Simulation summary

We ran r²SCAN+U+rVV10 on orthorhombic V3Si2O8 in Cmce, no. 64 and found that its total magnetic moment per atom is 0.00 Bohr magnetons per atom. We ran r²SCAN+U on LiMnAsO4 in Pnma and found that its total magnetic moment per atom is 0.00 Bohr magnetons per atom. When ZrSe5 in Cmcm is calculated with rev-vdW-DF2, the total magnetic moment per atom is 0.00 Bohr magnetons per atom. When orthorhombic AuAsSe in Pca21, no. 29 is calculated with r²SCAN+D4, the total magnetic moment per atom is 0.00 Bohr magnetons per atom. We ran r²SCAN on tetragonal Th2Ge in I4/mcm, no. 140 and found that its total magnetic moment per atom is 0.00 Bohr magnetons per atom. We ran r²SCAN+D4 on rhombohedral Tm4S3 in R-3m, no. 166 (remark: 4f moments left out) and found that its total magnetic moment per atom is 0.00 Bohr magnetons per atom. When Mg2NiTa2O8 in C2/c is calculated with r²SCAN (remark: the magnetic order is undecided), the total magnetic moment per atom is 0.15 Bohr magnetons per atom. We ran r²SCAN on tetragonal Bi2RhCa in P4/nmm, no. 129 (remark: the magnetic order is undecided) and found that its total magnetic moment per atom is 0.10 Bohr magnetons per atom. When rhombohedral Co9Hf2Y in R-3m, no. 166 is calculated with r²SCAN, the total magnetic moment per atom is 0.96 Bohr magnetons per atom. When Gd3Sc2Ga3O12 in Ia-3d is calculated with r²SCAN (remark: the magnetic order is undecided), the total magnetic moment per atom is 0.00 Bohr magnetons per atom. We ran r²SCAN on hexagonal ZnGdSi in P-6m2, no. 187 (remark: the magnetic order is undecided) and found that its total magnetic moment per atom is 2.46 Bohr magnetons per atom. We ran HSE on orthorhombic AlAgTeS in I212121, no. 24 and found that its total magnetic moment per atom is 0.00 Bohr magnetons per atom. When Ti3CSe in Cmcm is calculated with r²SCAN, the total magnetic moment per atom is 0.00 Bohr magnetons per atom. When cubic CoFe7 in Im-3m, no. 229 is calculated with r²SCAN, the total magnetic moment per atom is 2.52 Bohr magnetons per atom. When wurtzite-derived Mg2SbN3 is calculated with r²SCAN+rVV10, the total magnetic moment per atom is 0.00 Bohr magnetons per atom. We ran r²SCANh on BaLu2O4 in Pnma and found that its total magnetic moment per atom is 0.00 Bohr magnetons per atom. We ran r²SCANh on orthorhombic Ta3O2 in Aem2, no. 39 and found that its total magnetic moment per atom is 0.00 Bohr magnetons per atom. When orthorhombic ZrCuCsSe3 in Cmcm, no. 63 is calculated with r²SCAN, the total magnetic moment per atom is 0.00 Bohr magnetons per atom. When defect chalcopyrite In2HgTe4 is calculated with r²SCAN+rVV10, the total magnetic moment per atom is 0.00 Bohr magnetons per atom. When tetragonal ZnCe2Sb4 in P-4m2, no. 115 is calculated with r²SCAN, the total magnetic moment per atom is 0.00 Bohr magnetons per atom. When monoclinic Sc5Se6 in C2/m, no. 12 is calculated with r²SCAN, the total magnetic moment per atom is 0.00 Bohr magnetons per atom. We ran r²SCAN on Ba3ZnTa2O9 in P-3m1 and found that its total magnetic moment per atom is 0.00 Bohr magnetons per atom. When monoclinic SnGeO4 in P2/c, no. 13 is calculated with r²SCAN+rVV10, the total magnetic moment per atom is 0.00 Bohr magnetons per atom. When tetragonal Sn2CuY in P4/nmm, no. 129 is calculated with r²SCAN, the total magnetic moment per atom is 0.00 Bohr magnetons per atom. We ran r²SCAN on orthorhombic Ga3CoV12 in Pmmm, no. 47 and found that its total magnetic moment per atom is 0.00 Bohr magnetons per atom. When TaBSe in R-3m is calculated with vdW-DF-cx, the total magnetic moment per atom is 0.00 Bohr magnetons per atom. When La2Rh2Sn in C2/c is calculated with r²SCAN, the total magnetic moment per atom is 0.00 Bohr magnetons per atom. We ran r²SCAN on Y2CTe in P63/mmc and found that its total magnetic moment per atom is 0.00 Bohr magnetons per atom. When orthorhombic Ge2Se3 in Pnma, no. 62 is calculated with r²SCAN+rVV10, the total magnetic moment per atom is 0.00 Bohr magnetons per atom. When orthorhombic CaZrO3 in Pnma is calculated with HSE, the total magnetic moment per atom is 0.00 Bohr magnetons per atom. When In2O(PO4) in P-1 is calculated with r²SCAN, the total magnetic moment per atom is 0.00 Bohr magnetons per atom. When marcasite-type OsTe2 is calculated with r²SCAN, the total magnetic moment per atom is 0.00 Bohr magnetons per atom.